{"compound": "Σ19(331) grain boundary in Cu with O at interstitial site 1", "method": "DFT (r2SCAN)", "volume expansion per unit boundary area [Å]": 0.434, "RA product [fΩ m²]": 0.776}
{"compound": "Cu Σ9(114) GB (structure 2) + C_i (site 1) + C_Cu (large-volume site)", "method": "DFT (r2SCAN)", "volume expansion per unit boundary area [Å]": 0.768, "RA product [fΩ m²]": 0.469}